DFT results

DFT-r2SCAN gives an O atom (bonded to 1 Ga and 2 Zn; 3.85 Å from the defect) at interstitial H (charge -1; as a hydroxyl; nearest metals Zn at 2.4 Å, Zn at 2.4 Å, Ga at 2.6 Å, In at 2.9 Å and In at 3.5 Å) in low-density a-InGaZnO₄ (ρ = 5.24 g/cm³) (remark: such values missed their lab check; a learned potential made the glass; it may ionize in a larger cell; metals trap two of the electrons, and in HSE06 such forms are almost never as stable as charge +1) a quadrupole coupling C_Q of ¹⁷O of 5.26 MHz and a field-gradient asymmetry η of 0.33.